Computed values

When SrCl2F8 (space group I422) is calculated with HSE06, the theoretical smallest direct band-gap energy Eg,dir is 5.47 eV and the theoretical band gap including spin-orbit coupling is 5.40 eV.
When TlAuS (space group Pmma) is calculated with HSE06, the theoretical smallest direct band-gap energy Eg,dir is 0.88 eV and the theoretical band gap including spin-orbit coupling is 0.00 eV.
When Ra3Mo2O6N2 (space group R-3m) is calculated with HSE06, the theoretical smallest direct band-gap energy Eg,dir is 4.54 eV, the theoretical band gap including spin-orbit coupling is 4.38 eV and the theoretical Eg^dir (with SOC) is 4.54 eV.
When K2BiHgO4 (space group C2) is calculated with HSE06, the theoretical smallest direct band-gap energy Eg,dir is 1.92 eV.
When La2Pt2O7 (space group Fd-3m) is calculated with HSE06, the theoretical smallest direct band-gap energy Eg,dir is 2.92 eV, the theoretical band gap including spin-orbit coupling is 2.44 eV and the theoretical Eg^dir (with SOC) is 2.60 eV.
When MgZnMnSiO6 (space group Cmce) is calculated with HSE06, the theoretical smallest direct band-gap energy Eg,dir is 3.20 eV.
We ran r2SCAN on RaRuTeO6 (space group P312) and found that its theoretical smallest direct band-gap energy Eg,dir is 0.77 eV and its theoretical band gap including spin-orbit coupling is 0.70 eV.
We ran r2SCAN+rVV10 on C10H14CuN4O12 (space group P-1) and found that its theoretical smallest direct band-gap energy Eg,dir is 1.87 eV.